Simulation summary

| Crystal | System | Theory | Remark | Result |
|---|---|---|---|---|
| a-ZrO2/a-Al2O3 stack | O vacancy (charge 0; 2.0 Å into the amorphous Al2O3 from the interface; nearest its centre are Al at 1.6 Å, Al at 1.8 Å and Al at 2.2 Å) in a stack | PBEsol on HSE06 geometries | atoms' shifts narrowly missed their lab check; one small model of the interface | initial-state Al 2p binding-energy shift caused by the defect (one atom 1.6 Å from the defect's centre) -0.30 eV; initial-state Al 2p binding-energy shift caused by the defect (one atom 1.8 Å from the defect's centre) -0.24 eV; initial-state Al 2p binding-energy shift caused by the defect (one atom 2.2 Å from the defect's centre) 0.06 eV; initial-state O 1s binding-energy shift caused by the defect (one atom 2.3 Å from the defect's centre) 0.23 eV; initial-state O 1s binding-energy shift caused by the defect (one atom 2.4 Å from the defect's centre) 0.53 eV; initial-state Zr 3d binding-energy shift caused by the defect (one atom 2.4 Å from the defect's centre) -0.14 eV |
| (0001) GaN capped with Al2O3 | interstitial H (charge -1; 3.3 Å into the amorphous Al2O3 from the interface at the Ga face (0001) of GaN; nearest its centre are H at 0.0 Å, Al at 1.6 Å and Al at 1.7 Å) in a stack | PBEsol on HSE06 geometries | atoms' shifts narrowly missed their lab check; one small model of the interface; the glass has partly ordered; includes a wider rearrangement of the stack | initial-state Al 2p binding-energy shift caused by the defect (one atom 1.6 Å from the defect's centre) -0.38 eV; initial-state Al 2p binding-energy shift caused by the defect (one atom 1.7 Å from the defect's centre) -0.38 eV; initial-state O 1s binding-energy shift caused by the defect (one atom 2.3 Å from the defect's centre) -0.57 eV; initial-state O 1s binding-energy shift caused by the defect (mean over 2 atoms 2.4 Å from the defect's centre, the lower in value of 2 sorts there) -0.37 eV; initial-state O 1s binding-energy shift caused by the defect (mean over 2 atoms 2.4 Å from the defect's centre, the higher in value of 2 sorts there) -0.30 eV; initial-state O 1s binding-energy shift caused by the defect (one atom 2.5 Å from the defect's centre) -0.52 eV |
| (0001) Al0.25Ga0.75N capped with Al2O3 | N dangling bond (backed by two Ga and one Al) with O in place of the N (charge 0; 1.2 Å into the Al0.25Ga0.75N from the interface at the N face (000-1) of Al0.25Ga0.75N; nearest its centre are O at 0.0 Å, Al at 1.8 Å and Ga at 1.9 Å) in a stack | PBEsol on HSE06 geometries | atoms' shifts narrowly missed their lab check; one small model of the interface; the glass has partly ordered | initial-state Al 2p binding-energy shift caused by the defect (one atom 1.8 Å from the defect's centre) 0.18 eV; initial-state Ga 2p binding-energy shift caused by the defect (mean over 2 atoms 1.9 Å from the defect's centre) 0.12 eV; initial-state N 1s binding-energy shift caused by the defect (one atom 2.9 Å from the defect's centre) -0.05 eV; initial-state Al 2p binding-energy shift caused by the defect (one atom 2.9 Å from the defect's centre) 0.02 eV; initial-state N 1s binding-energy shift caused by the defect (mean over 2 atoms 3.0 Å from the defect's centre) 0.00 eV; initial-state N 1s binding-energy shift caused by the defect (mean over 2 atoms 3.1 Å from the defect's centre) 0.06 eV |
| a-Al2O3/a-InGa3Zn2O8 stack | interstitial O (charge -2; 2.8 Å into the amorphous Al2O3 from the interface; nearest its centre are O at 0.0 Å, Al at 1.8 Å and Al at 1.9 Å) in a stack | PBEsol on HSE06 geometries | atoms' shifts narrowly missed their lab check; one small model of the interface; includes a wider rearrangement of the stack | initial-state Al 2p binding-energy shift caused by the defect (one atom 1.8 Å from the defect's centre) -1.38 eV; initial-state Al 2p binding-energy shift caused by the defect (one atom 1.9 Å from the defect's centre, the lower in value of 2 sorts there) -1.17 eV; initial-state Al 2p binding-energy shift caused by the defect (one atom 1.9 Å from the defect's centre, the higher in value of 2 sorts there) -1.07 eV; initial-state O 1s binding-energy shift caused by the defect (one atom 2.4 Å from the defect's centre) -1.68 eV; initial-state O 1s binding-energy shift caused by the defect (mean over 2 atoms 2.5 Å from the defect's centre, the lower in value of 2 sorts there) -1.48 eV; initial-state O 1s binding-energy shift caused by the defect (one atom 2.5 Å from the defect's centre, the higher in value of 2 sorts there) -1.10 eV |
| a-Al2O3/a-SiO2 stack | O vacancy with added 2 H (charge +2; 1.8 Å into the amorphous Al2O3 from the interface; nearest its centre are O at 1.3 Å, H at 1.3 Å and Al at 1.9 Å) in a stack | PBEsol on HSE06 geometries | atoms' shifts narrowly missed their lab check; one small model of the interface; includes a wider rearrangement of the stack | initial-state Al 2p binding-energy shift caused by the defect (one atom 4.7 Å from the defect's centre) 0.65 eV |